Computed values

We ran RPBE on S diffusion along the Σ9 (221)[1-10] symmetric tilt grain boundary in fcc Ag (remark: the same calculation in r2SCAN missed its lab check) and found that its ΔE for moving the solute from its most stable bulk Ag site to the segregation site (negative = downhill) is -0.35 eV.